Simulation summary

[r2SCAN meta-GGA] MgCu₂Ge (space group P6₃/mmc): ρ_calc = 6.32 g/cm3, ΔE vs. competing phases = 61 meV per atom, cohesive energy of the solid = 3.44 eV/atom, DOS at E_F = 0.32 per eV per atom